Computed values

Calculations on Y<sub>Al</sub><sup>0</sup> in yttrium platinum aluminum silicide (Y<sub>3</sub>PtAl<sub>3</sub>Si<sub>2</sub>) (space group P-62m) (27-atom host supercell, chemical potentials taken from the elemental phases) with optB88-vdW (remark: doubtful: it includes the strain energy of another functional's geometry) yield a defect formation energy of 1.4 eV. Calculations on a neutral O vacancy (site 3 of 4) in UPb2TeO8 (space group P21/c) (24-atom cell, from the pure elements) with GGA-PBEsol yield a defect formation energy of 4.1 eV. Calculations on a neutral Se vacancy in K2HgSnSe4 (space group I-42m) (32-atom cell, from the pure elements) with r²SCAN yield a defect formation energy of 1.4 eV. Calculations on V<sub>Si</sub><sup>0</sup> (site 2 of 5) in GeSi<sub>5</sub> (space group P-6m2) (germanium-rich, 48 atoms/cell) with HSE (remark: doubtful: it includes the strain energy of another functional's geometry) yield a defect formation energy of 3.0 eV. Calculations on V<sub>Sr</sub><sup>0</sup> in strontium yttrium telluride (SrY<sub>2</sub>Te<sub>4</sub>) (space group P2/m) (28-atom host supercell, chemical potentials taken from the elemental phases) with SCAN (remark: doubtful: it includes the strain energy of another functional's geometry) yield a defect formation energy of 5.4 eV. Calculations on V<sub>Mg</sub><sup>0</sup> (12-fold site) in C14 Laves phase BaMg<sub>2</sub> (barium-rich, 36 atoms/cell) with SCAN (remark: doubtful: it includes the strain energy of another functional's geometry) yield a defect formation energy of 0.7 eV. Calculations on V<sub>N</sub><sup>0</sup> (site 4 of 4) in Al<sub>3</sub>N<sub>2</sub>P (space group Cm) (36-atom host supercell, chemical potentials taken from the elemental phases) with SevenNet-l3i5 (machine-learned potential) yield a defect formation energy of 3.7 eV. With HSE, we obtain for S<sub>C</sub><sup>0</sup> in C<sub>2</sub>SZr<sub>3</sub> (space group P6<sub>3</sub>/mmc) (48-atom host supercell, chemical potentials taken from the elemental phases) (remark: doubtful: it includes the strain energy of another functional's geometry) a defect formation energy of 0.0 eV. Calculations on a neutral Nb vacancy in NbPd9Al2 (space group P4/mmm) (48-atom cell, from the pure elements) with r²SCAN (remark: doubtful: the cells may differ in a second way, such as a distortion that only some of them made, so their differences needn't come from the stated change) yield a defect formation energy of 2.6 eV. With SevenNet-0 (machine-learned potential), we obtain for a neutral Ba vacancy in Ba2Ag4SbAs3 (space group P-4m2) (30-atom cell, from the pure elements) a defect formation energy of 3.2 eV. With HSE, we obtain for V<sub>B</sub><sup>0</sup> (site 1 of 2) in manganese cobalt boride (MnCoB<sub>2</sub>) (space group Pmc2<sub>1</sub>) (32-atom host supercell, chemical potentials taken from the elemental phases) (remark: doubtful: it includes the strain energy of another functional's geometry) a defect formation energy of -0.3 eV. Calculations on V<sub>O</sub><sup>0</sup> (next to 1 Fe and 1 Ta) in lead iron tantalum oxide (Pb<sub>2</sub>FeTaO<sub>6</sub>) (space group Amm2) (30-atom host supercell, chemical potentials taken from the elemental phases) with r²SCAN (remark: not the ground state; doubtful: the run may have ended in a false, metastable or unconverged electronic or spin state) yield a defect formation energy of 4.4 eV. With SOGGA, we obtain for V<sub>Rh</sub><sup>0</sup> (next to 3 Rh and 5 Zn) in Sr<sub>2</sub>Rh<sub>5</sub>Zn<sub>5</sub> intermetallic (space group Pmmm) (24-atom host supercell, chemical potentials taken from the elemental phases) (remark: doubtful: it includes the strain energy of another functional's geometry) a defect formation energy of 1.4 eV. Calculations on a neutral Mg-on-Ca antisite in CaMg2La (space group Fm-3m) (32-atom cell, from the pure elements) with HSE (remark: doubtful: it includes the strain energy of another functional's geometry) yield a defect formation energy of 0.1 eV. With r²SCAN+D3(BJ)-ATM, we obtain for V<sub>Pd</sub><sup>0</sup> (site 1 of 4) in Pd<sub>9</sub>AuSn<sub>2</sub> intermetallic (space group P4/mmm) (24-atom host supercell, chemical potentials taken from the elemental phases) a defect formation energy of 1.3 eV. Calculations on V<sub>In</sub><sup>0</sup> (site 2 of 4) in ordered In<sub>0.8</sub>Al<sub>0.2</sub>P<sub>0.8</sub>Sb<sub>0.2</sub> (space group Cm) (30-atom host supercell, chemical potentials taken from the elemental phases) with SCAN+rVV10 (remark: doubtful: it includes the strain energy of another functional's geometry) yield a defect formation energy of 4.0 eV. With GGA-PBEsol, we obtain for Si<sub>Ge</sub><sup>0</sup> (site 1 of 2) in ordered Ge<sub>0.125</sub>Si<sub>0.875</sub> (space group R3m) (germanium-rich, 48 atoms/cell) a defect formation energy of -0.1 eV. With HSE06+D3(BJ), we obtain for V<sub>Te</sub><sup>0</sup> (site 5 of 5) in Bi<sub>3</sub>SSbTe<sub>5</sub> (space group Cm) (30-atom host supercell, chemical potentials taken from the elemental phases) (remark: doubtful: it includes the strain energy of another functional's geometry) a defect formation energy of 2.4 eV. Calculations on O<sub>i</sub><sup>0</sup> in calcium copper oxide (Ca<sub>3</sub>Cu<sub>2</sub>O<sub>5</sub>) (space group Immm) (50-atom host supercell, chemical potentials taken from the elemental phases) with r²SCAN-L (remark: doubtful: it includes the strain energy of another functional's geometry) yield a defect formation energy of 0.4 eV. With GGA-PBEsol, we obtain for V<sub>Sb</sub><sup>0</sup> (3-fold site) in a sheet of BiSb<sub>2</sub>ScSe<sub>6</sub> (20-atom host supercell, chemical potentials taken from the elemental phases) a defect formation energy of 2.6 eV. Calculations on Se<sub>i</sub><sup>0</sup> in tin platinum selenide (Sn<sub>4</sub>PtSe<sub>10</sub>) (space group P-3m1) (45-atom host supercell, chemical potentials taken from the elemental phases) with HSE (remark: doubtful: it includes the strain energy of another functional's geometry) yield a defect formation energy of 1.7 eV. With MS-B86bl, we obtain for V<sub>Pd</sub><sup>0</sup> (4-fold site) in palladium sulfide (Pd<sub>5</sub>S<sub>2</sub>) (space group P-1) (sulfur-rich, 28 atoms/cell) (remark: doubtful: it includes the strain energy of another functional's geometry) a defect formation energy of 0.1 eV. Calculations on V<sub>Se</sub><sup>0</sup> (site 2 of 5) in Pb<sub>5</sub>SSe<sub>5</sub>Sn (space group P1) (36-atom host supercell, chemical potentials taken from the elemental phases) with GGA-PBEsol yield a defect formation energy of 2.2 eV. Calculations on Ag<sub>i</sub><sup>0</sup> in Ag<sub>4</sub>Al<sub>3</sub> intermetallic (space group R3m) (aluminum-rich, 28 atoms/cell) with r²SCAN+SOC (remark: doubtful: it includes the strain energy of another functional's geometry) yield a defect formation energy of 3.8 eV. With r²SCAN+rVV10, we obtain for V<sub>Sn</sub><sup>0</sup> (site 1 of 4) in La<sub>3</sub>Co<sub>2</sub>Sn<sub>7</sub> intermetallic (space group P2/m) (24-atom host supercell, chemical potentials taken from the elemental phases) (remark: doubtful: it includes the strain energy of another functional's geometry) a defect formation energy of 1.3 eV. Calculations on V<sub>Rh</sub><sup>0</sup> (site 3 of 3) in lanthanum rhodium aluminum germanide (La<sub>2</sub>Rh<sub>4</sub>AlGe<sub>3</sub>) (space group P-4m2) (30-atom host supercell, chemical potentials taken from the elemental phases) with optB86b-vdW (remark: doubtful: it includes the strain energy of another functional's geometry) yield a defect formation energy of 1.6 eV. Calculations on V<sub>Ni</sub><sup>0</sup> (site 1 of 5) in MoNi<sub>14</sub>Ga intermetallic (space group P4/mmm) (32-atom host supercell, chemical potentials taken from the elemental phases) with GGA-PBEsol yield a defect formation energy of 1.5 eV. With PET-OMat-S (machine-learned potential), we obtain for a neutral Mg vacancy in MgRh2Si (space group P4/mmm) (32-atom cell, from the pure elements) a defect formation energy of 1.9 eV. With r²SCAN+rVV10, we obtain for V<sub>Sc</sub><sup>0</sup> in ScMnPt<sub>2</sub> intermetallic (space group P4/mmm) (32-atom host supercell, chemical potentials taken from the elemental phases) a defect formation energy of 3.1 eV. Calculations on V<sub>Hg</sub><sup>0</sup> in Ga<sub>2</sub>HgS<sub>2</sub>Se<sub>2</sub> (space group P1) (35-atom host supercell, chemical potentials taken from the elemental phases) with GGA-PBEsol yield a defect formation energy of 2.2 eV. With GGA-PBEsol, we obtain for V<sub>Mo</sub><sup>0</sup> (site 4 of 7) in ordered W<sub>0.25</sub>Mo<sub>1.75</sub>N (space group Pmm2) (24-atom host supercell, chemical potentials taken from the elemental phases) a defect formation energy of 1.5 eV. With HSE, we obtain for Fe<sub>P</sub><sup>0</sup> in CFe<sub>2</sub>PSc (space group Cmcm) (30-atom host supercell, chemical potentials taken from the elemental phases) (remark: doubtful: it includes the strain energy of another functional's geometry) a defect formation energy of 5.5 eV.